| Compound | Space group | System | Method | Remark | Result |
|---|---|---|---|---|---|
| orthorhombic-phase (100) Hf0.5Zr0.5O2 on top of a-SiO2 | - | O atom (bonded to 2 Hf at 2.03 to 2.34 Å and 1 Zr at 2.19 Å; 2.9 Å into the orthorhombic Hf0.5Zr0.5O2 from the interface) in a stack | PBEsol ΔSCF on HSE06 geometries | atoms' shifts narrowly missed their lab check; one small model of the interface; the alloy is an ordered stand-in | ΔBE(O 1s) vs. the o-Hf0.5Zr0.5O2 interior mean -0.38 eV; initial-state part of the O 1s shift (relative to the mean line inside the orthorhombic Hf0.5Zr0.5O2) -0.29 eV; final-state (screening) part of the O 1s shift (relative to the mean line inside the orthorhombic Hf0.5Zr0.5O2) -0.09 eV |
| polar orthorhombic (Pca21) ZrO2 with Gd on 6.25% of the cation sites and compensating vacancies on 1.56% of the O sites | - | (111) film at -1% biaxial strain, one quasi-random Zr30Gd2O63 cell, lowest unconstrained path found for polarization reversal in 32 formula units | DFT-PBEsol | not checked against measurements | energy barrier for polarization reversal 17.4 meV per formula unit |
| bare AlN(10-10) | - | surface Al atom (bonded to 3 N, and to N of the adsorbate; level with the adsorbate-free surface's top heavy atom) beside intact adsorbed NH3, coverage 1.08 per nm² | r2SCAN+rVV10 | - | minimum Al–N bond length 1.79 angstrom; max. Al-N bond distance 1.89 angstrom; aluminum–nitrogen bond distance to the adsorbate 1.99 angstrom |
| hydroxylated rutile SnO2(110), with 4.7 terminal OH and 4.7 bridging OH per nm², after adsorbing 1.6 HCl per nm² | - | reaction HCl(g) → HCl(surface, split or whole), 1.29 nm² cell | rev-vdW-DF2//r2SCAN+rVV10 | not checked against measurements; sensitive to the slab's thickness | cumulative average reaction energy up to this coverage, starting from zero -1.07 eV; average reaction energy from 0.8 per nm² to this coverage -1.19 eV |
| monoclinic (P21/c) ZrO2 with Ba on 6.25% of the cation sites and W on 6.25% of the cation sites | - | stress-free, one quasi-random Zr28Ba2W2O64 cell | DFT-HSE06 | not checked against measurements | calculated energy band gap (counting any defect levels) 4.27 eV |
| hydroxylated m-HfO2(-111) with terminal and bridging OH coverages of 2.3 and 2.3 nm⁻² | - | N atom (bonded to H and 2 C) of intact adsorbed imidazole, coverage 0.76 per nm² | r2SCAN on r2SCAN+rVV10 geometries | - | ground-state Bader charge of N -1.33 e; N Bader charge (core-hole state, incl. hole charge) -1.25 e; core-hole-induced increase in the adsorbate's Bader electron count (overestimates CT) 0.14 |
| amorphous mixed oxide of indium, gallium and zinc in the atomic proportions 2:3:1 | - | O atom (bonded to 3 Ga; 3.20 Å from the defect) at an O vacancy holding two H (charge +2; as one H on metal and a hydroxyl; the missing O was bonded to 1 In and 2 Ga; nearest metals Ga at 2.0 Å, In at 2.0 Å, Ga at 2.5 Å, Zn at 3.5 Å and Ga at 3.5 Å) | LAK on r2SCAN geometries | such values missed their lab check; a learned potential made the glass | ¹⁷O quadrupolar coupling constant C_Q 4.70 MHz |
| cristobalite-like germanium(IV) selenide | I-42d, no. 122 | boron substitutional on germanium (B_Ge) | r2SCAN+rVV10 with HSE06 band edges + a polaron self-interaction correction | a charge may not be stable; this method missed its lab check on levels | zero-phonon line for electron capture in charge state 0 1.79 eV; Franck–Condon shift for electron capture at charge 0 0.52 eV; ⟨ħω⟩ (e⁻ capture, initial q = 0) 30 meV; S (Huang–Rhys, lower bound) for e⁻ capture at q = 0 17.6; classical ΔE_b for nonradiative electron capture at charge 0 0.76 eV; free-to-bound emission linewidth at 300 K (electron capture in charge state 0) 0.41 eV |
| gaseous GeS | - | name: germanium monosulfide | binary-encounter-Bethe (BEB) theory on Hartree-Fock orbitals with an ωB97M-V threshold | not checked against measurements | electron energy E_max at peak ionization cross section 53 eV |
| CH3C(CH3)C(CH3)CH3(ads) → CH3C(CH2)C(CH3)CH3(ads) + H(ads) on the Ru(10-15) surface | - | - | optB88-vdW//rev-vdW-DF2 | the same calculation in rev-vdW-DF2 missed its lab check | transition-state energy relative to the adsorbed reactant 0.23 eV; saddle-point energy with respect to the gaseous reactant -1.70 eV |
| AlCl4 adsorbate on the Al/Ir-terminated IrAl(110) facet | - | - | optB88-vdW//rev-vdW-DF2 | the same calculation in rev-vdW-DF2 missed its lab check | formation energy relative to Al(s), HCl(g) and H2(g) -5.93 eV |
| reaction MoO2(acac)2(g) + 1/2 N2O(g) → Mo(s) + 7/2 CH3CHO(g) + 3 CO(g) + 1/2 N2(g) | - | acac: acetylacetonate | optB88-vdW//rev-vdW-DF2 | this method missed its lab check, putting depositions too far uphill | ΔE_rxn (electronic) 5.60 eV; reaction Gibbs energy at 200 °C with all gaseous species at partial pressures of 1 bar 0.73 eV; reaction Gibbs energy at 300 °C with all gaseous species at partial pressures of 1 bar -0.18 eV; reaction Gibbs energy at 400 °C with all gaseous species at partial pressures of 1 bar -1.08 eV |
| wurtzite AlN with In on 8.33% of the cation sites | - | (0001) film at +2% biaxial strain, one quasi-random Al44In4N48 cell, lowest unconstrained path found for polarization reversal in 48 formula units | DFT (LDA) | not checked against measurements | energy barrier for polarization reversal 86.2 meV per formula unit |
| hexafluoroacetylacetone (enol) adsorbed on 4H-SiC(0001), with one H on each top Si atom | - | coverage 1.02 per nm², intact | r2SCAN+rVV10 | - | shortest non-bonded adsorbate C to surface H distance 2.77 angstrom |
| strontium digallide | P6/mmm, no. 191 | r2SCAN structure | DFT-PBEsol | - | ballistic conductance per unit area across the (0001) plane 0.236 ×10¹⁵ S/m²; ballistic conductance per unit area across the (10-10) plane 0.416 ×10¹⁵ S/m²; ballistic conductance per unit area across the (11-20) plane 0.413 ×10¹⁵ S/m²; ballistic conductance per unit area across the (10-11) plane 0.365 ×10¹⁵ S/m² |
| tungsten hemicarbide | P-31m, no. 162 | vacancy-assisted silver migration, on W's site, paired with a vacancy of W | optB86b-vdW on r2SCAN geometries | not checked against measurements | E_b(solute–vacancy), with E_b > 0 for attraction 0.39 eV |
| fcc Ir(111) / one sheet of 2H-TaS2 / fcc Ir(111) junction | - | listed from the bottom up, matched at 13:9:13 surface cells, strained by up to 1%, each crystal's close-packed rows turned from the last one's by 14° then 14°, the two leads twinned, taking the sheet's zigzag rows | rev-vdW-DF2 | the same calculation in r2SCAN missed its lab check; an idealized interface | work of adhesion (between the 2H-TaS2 and the upper Ir) 1.47 J/m² |
| bare NiSi(010), in the setting Pnma, whose b is the shortest axis | - | surface Ni atom (bonded to 4 Si, and to O of the adsorbate; 0.1 Å above the adsorbate-free surface's top heavy atom) beside intact adsorbed acetic acid, coverage 0.89 per nm² | RPBE ΔSCF on r2SCAN+rVV10 geometries | its lab check passed, but had no case like this; the thin slab distorts; the surface is metastable, as it has a lower form; its calibration, in a metal, may not carry over; at best metastable, as a reacted form is lower | Ni 2p3/2 BE (vs. E_F, one-point calibration to experiment) 852.73 eV |
| H-terminated Ge(100)-(2×1) (one H per dimer atom) | - | etch step (*Ge)2(*GeH)GeH + H2O(g) + H2O(g) → (*Ge)(*GeH)GeH(OH) + *GeH + H2O(g) (H2O breaking the Ge-Ge back bond, with a second H2O as the proton's relay), 1.28 nm² cell | transition-state theory on r2SCAN+rVV10 | this method missed its lab check on barriers | log base 10 of the per-second reaction rate constant of the adsorbed species at 25 °C -19.4; log base 10 of the per-second reaction rate constant of the adsorbed species at 250 °C -6.9; log base 10 of the per-second reaction rate constant of the adsorbed species at 600 °C -0.3 |
| HfI4 + SiH3 → HfI3 + SiH3I (abstraction, gas phase) | - | - | r2SCAN-D4//ωB97X-D3(BJ) | the same calculation in ωB97M-V missed its lab check on activation energies; the saddle lies below the separated products; a lower saddle may exist; strong spin-orbit coupling is left out | enthalpy of the doublet transition state relative to the separated reactants at 298 K 46.4 kJ mol⁻¹ |
| gaseous RuOCl3 | - | name: trichlorooxoruthenium | binary-encounter-Bethe (BEB) theory on Hartree-Fock orbitals with an ωB97M-V threshold | not checked against measurements; Hartree-Fock's electronic state may differ from DFT's | total EI cross section (100 eV) 13.4 Å²; total EI cross section (200 eV) 10.9 Å²; total EI cross section (500 eV) 6.55 Å²; total EI cross section (1000 eV) 4.00 Å² |
| TaCl4* dissociation to TaCl3* + Cl* over ε-TaN(10-11) with N termination | - | - | rev-vdW-DF2 | this method puts whole depositions too far uphill | ΔE_r (each adsorbed species calculated separately) -0.67 eV |
| neutral Nb atom interacting with a neutral Lu atom in vacuum | - | lowest electronic state found, the interaction energy over the bare nuclei's repulsion | scalar-relativistic r2SCAN | not checked against measurements | interatomic screening function at 1.4 Å separation 0.00103; interatomic screening function at 1.5 Å separation 0.000657; interatomic screening function at 1.6 Å separation 0.000399; interatomic screening function at 1.8 Å separation 0.000115; interatomic screening function at 2 Å separation -1.47e-05; interatomic screening function at 2.2 Å separation -7.22e-05 |
| densified vitreous SiO2 | - | one CO2 molecule, at one cell's lowest site, centred 2.48 Å from the nearest atom of the undisturbed glass, closest contact C to O 2.58 Å, at rest | r2SCAN+rVV10 | the glass is a bond-switching model | 7th highest harmonic normal-mode frequency of the gas species with the glass network fixed 130 cm⁻¹; 8th highest harmonic normal-mode frequency of the gas species with the glass network fixed 100 cm⁻¹; 9th highest harmonic normal-mode frequency of the gas species with the glass network fixed 90 cm⁻¹ |
| the gas-phase dissociative electron attachment e⁻ + RhCp(CO)(py) → RhCp(py)⁻ (rearranged) + CO | - | py: pyridine | B2GP-PLYP-D3(BJ)//ωB97X-D3(BJ) | not checked against measurements | thermochemical threshold E_th(0 K) 1.09 eV |
| AsH3(ads) on clean W(110) | - | coverage 0.88 per nm², intact | RPBE | the same calculation in r2SCAN+rVV10 missed its lab check; at best metastable, as a reacted form is lower in r2SCAN+rVV10 | adsorption energy E_ads (negative = exothermic) -0.64 eV |
| a-Si:H with 10 at.% H (H12Si108 model) | - | one H2 molecule, at one cell's bottleneck, in a ring of 8 Si atoms, centred 1.19 Å from the nearest atom of the undisturbed glass, closest contact H to H 1.62 Å, at the transition state | r2SCAN+rVV10 | a learned potential made the glass; for the intact gas, which may also react with the glass | sum of the net Bader charges of the molecule's atoms -0.11 e; molecular bond distance d_mol 0.759 angstrom; max. glass-atom displacement 0.74 angstrom; glass strain energy 0.41 eV |
| InGaZnO4 (amorphous) | - | Zn atom (bonded to 4 O; 3.24 Å from the defect) at interstitial H (charge -1; as a hydroxyl; nearest metals Zn at 2.4 Å, Zn at 2.4 Å, Zn at 2.5 Å, In at 2.7 Å and Ga at 2.8 Å) | LAK on r2SCAN geometries | such values missed their lab check; a learned potential made the glass; metals trap two of the electrons, and in HSE06 such forms are almost never as stable as charge +1; includes a lasting rearrangement of the glass | ⁶⁷Zn quadrupolar coupling constant C_Q 28.0 MHz |
| Pd3As | I-4, no. 82 | r2SCAN structure | DFT-PBEsol | - | ⟨v_F⟩ 3.33 ×10⁵ m/s |
| the 180° domain wall on (11-20) in wurtzite Zn0.750Cd0.250O | - | the armchair inversion boundary, one random arrangement of 240 sites | PBEsol on r2SCAN+rVV10 geometries | not checked against measurements | DW energy 164 mJ/m²; mean E_b for domain wall motion by one step, wall kept flat 116 mJ/m² |
| a 2-atom Ni cluster on hydroxylated α-Al2O3(0001), with 15.3 bridging OH per nm² | - | lowest form found, unreacted with the surface | r2SCAN+rVV10 | this method missed its lab check | E_b = [n E_adatom/slab − E_cluster/slab − (n − 1) E_slab]/n 0.85 eV; energy to remove one atom from the cluster as an isolated adatom 1.69 eV; energy per atom relative to the bulk metal 2.79 eV; E_bind per atom, free-atom reference (positive = stable) 2.06 eV |
| gaseous (CF3)2CO | - | name: hexafluoroacetone | ωB97M-V without VV10//ωB97X-D3(BJ) | - | permanent dipole moment (PDM) 0.48 D; isotropic static electronic polarizability 6.77 Å3 |